PtSb2 (Pa-3): calculated and measured properties

Lattice thermal conductivity at 300 K
- calculated, Boltzmann equation in PET-MAD, on a structure that the potential relaxed and DFT didn't, by the Boltzmann equation in a learned potential: 14.8 W/(m K)
- measured: 39 W/(m K) (thermal conductivity, 300 K, p-type sample, intrinsic at this temperature)
- measured: 0.4 W/(cm K), or 40 W/(m K) (thermal conductivity, pyrite, single crystal, 300 K, total, 1-5e17 cm-3 active impurities)